Fe$_4$ZnGaN$_2$ (iron zinc gallium nitride) (space group P$\bar{6}$m2, #187) / DFT-HSE06 (remark: doubtful: the cell isn't fully relaxed) / density of states within about 0.2 eV of the Fermi level: 0.257 states/eV per atom / spin polarisation near the Fermi level: -1.01 % / largest spin moment on one atom: 3.465 μB
PdNiAu$_6$ intermetallic (space group I4/mmm, #139), +2% biaxial strain parallel to (001) / DFT-PBEsol / density of states within about 0.2 eV of the Fermi level: 0.453 states/eV per atom / energy relative to the unstrained cell: 1.804 meV/atom / mean in-plane stress, positive in tension: 0.882 GPa
Sc$_4$PdPt$_2$Ga intermetallic (space group R$\bar{3}$m, #166), +1.5% [0001] uniaxial strain, lateral dimensions fixed / HISS / density of states within about 0.2 eV of the Fermi level: 0.459 states/eV per atom
GeSiCSn (space group Pmm2, #25) / DFT (LDA) / density of states within about 0.2 eV of the Fermi level: 0.166 states/eV per atom